DFT results

Compound  Symmetry  Functional  Mean interband ε″ (800–2500 nm)
Pd6MgSb2  #12  r2SCAN  35
Sn2Ga4RhLa2  #139  r2SCAN  34
BiPd2LaSb  #129  r2SCAN  30
OsHoB4  #55  r2SCAN  20
ZnTaTi2C  #123  r2SCAN  20
Sn3MgSc2  #15  r2SCAN  42
Ta2NaTe4  #12  r2SCAN+rVV10  11
RhIrO4  Cmmm  r2SCAN  12